r2SCAN meta-GGA run on Ti6In2O (C2/m), (001) surface finished: work function = 4.3 eV
r2SCAN meta-GGA run on BiAlB2O6 (No. 148) finished: ε_elec from r2SCAN = 3.91
the study of adsorption in BEEF-vdW (on RPBE's structures) run on (023) Ta2HfN4 surface (No. 63) finished: BEEF-vdW error estimate for E_ads(O) = 0.23 eV
RPBE run on Au4Pd4Hf (No. 139) (remark: on (110)) finished: electrochemical double layer capacitance per unit area at the RPBE level = 14.4 μF/cm², PZC (RPBE) = 0.00 V